MoRu2Al6 (space group Fmmm) by SevenNet-l3i5 (machine-learned potential) → mean atomic volume 14.4 Å³/atom
LaRu2GeSi (space group I4mm), (001) plane strained biaxially by +2.25% by HSE06 hybrid DFT → average DOS within approximately ±0.2 eV of the Fermi level 0.323 states/eV per atom
Zr2CoNiSi2 (space group C2/m), +1.5% uniaxial strain along [100] by OFR2 → average DOS within approximately ±0.2 eV of the Fermi level 0.609 states/eV per atom
Na2LaYSe4 (space group P2/m) by r2SCAN meta-GGA → mean atomic volume 27.0 Å³/atom